First-principles data

We ran one-shot HSE06 on r²SCAN+rVV10 orbitals and geometries on a substrate-free ZrO2 film with a thickness of 6 cation layers, cut parallel to the (001) plane of the polar Pca21 crystal (polar axis [001], (1×2) surface cell of 53 Å² with 1 × (F⁻ adsorbed on the P+ surface, F substituted for O on the P− surface)) (remark: not checked against measurements; includes the effect of the field from its faces' net charge) and found that its excess energy per surface area (mean of both faces, relative to the crystal and free HF and H2O at 0 K) is 1.224 J/m² and its energy relative to the bulk monoclinic (P21/c) phase and free HF and H2O at 0 K is 402.3 meV per cation.
We ran PBEsol on r²SCAN+rVV10 geometries on a substrate-free HfO2 film with a thickness of 8 cation layers, cut parallel to the (011) plane of the polar Pca21 crystal (polar c axis, in-plane lattice parameters relaxed, as-cut surface areas, clean surfaces, faces labeled by the as-cut polarization) (remark: not checked against measurements; the film left that phase as it relaxed, and what it became depends on the search) and found that its excess energy per surface area (mean of both faces, relative to the crystal) is 1.003 J/m², its energy relative to the bulk monoclinic (P21/c) phase is 350.5 meV per cation and its vacuum level at the polarization's positive face minus that at its negative face is 0.00 eV.
When a substrate-free Hf0.5Zr0.5O2 film with a thickness of 6 cation layers, cut parallel to the (001) plane of the polar Pca21 crystal (each surface takes up 1 HCl per 26 Å² cell, polar direction c, Hf and Zr ordered in alternate layers, face polarities refer to the film as cut) is calculated with PBEsol on r²SCAN+rVV10 geometries (remark: not checked against measurements; the film left that phase as it relaxed, and what it became depends on the search), the excess energy per surface area (mean of both faces, relative to the crystal and free HCl at 0 K) is 0.586 J/m² and the energy relative to the bulk monoclinic (P21/c) phase and free HCl at 0 K is 217.0 meV per cation.
When an isolated slab of 2 cation layers cleaved from bulk brookite TiO2 parallel to (001) (Miller indices referred to a 9.2 × 5.4 × 5.1 Å cell, clean surface) is calculated with HSE06 on r²SCAN+rVV10 geometries (remark: not checked against measurements; the film left that phase as it relaxed, and what it became depends on the search), the excess energy per surface area (mean of both faces, relative to the crystal) is 0.502 J/m² and the magnitude of the difference between its faces' vacuum levels is 0.00 eV.